Simulation summary

According to DFT-r2SCAN, Cu3 H1 Rh1 (#160) has a magnetic moment of 0.00 μB per atom.
At the DFT-r2SCAN level, Na2SnO3 (C2/c) shows a magnetic moment of 0.00 μB per atom.
According to r2SCAN+rVV10, CaMgCl4 (I41/a) has a magnetic moment of 0.00 μB per atom.
At the DFT-r2SCAN level, C1 Pt1 Re2 (#194) shows a magnetic moment of 0.00 μB per atom.
At the r2SCAN+rVV10 level, Bi1 Pb3 Te4 (#221) (remark: the magnetic order is undecided) shows a magnetic moment of 0.00 μB per atom.
According to r2SCAN+rVV10, Ge1 Hg1 Li2 Te4 (#121) has a magnetic moment of 0.00 μB per atom.
At the r2SCAN+rVV10 level, B4 Mo1 (#194) shows a magnetic moment of 0.00 μB per atom.
At the DFT-PBEsol level, Mg2Ti2Pt3 (I4/mmm) shows a magnetic moment of 0.00 μB per atom.
According to DFT-PBEsol, hexagonal ZrO (#189) has a magnetic moment of 0.00 μB per atom.
According to DFT-r2SCAN, Li6 O6 Pb2 Sr1 (#148) has a magnetic moment of 0.00 μB per atom.
At the r2SCAN+rVV10 level, Ca1 Na12 O7 (#148) shows a magnetic moment of 0.00 μB per atom.
According to DFT-r2SCAN, Hf6 N9 Sc1 (#162) has a magnetic moment of 0.00 μB per atom.
At the DFT-r2SCAN level, Bi1 N12 Ni11 Zr36 (#25) shows a magnetic moment of 0.00 μB per atom.
At the DFT-r2SCAN level, Mn3Fe2Ge3 (P63/mcm) shows a magnetic moment of 1.82 μB per atom.
According to r2SCAN+U, O7 Ti1 V2 (#148) has a magnetic moment of 0.00 μB per atom.
At the DFT-r2SCAN level, CrSnF7 (P21/c) shows a magnetic moment of 0.00 μB per atom.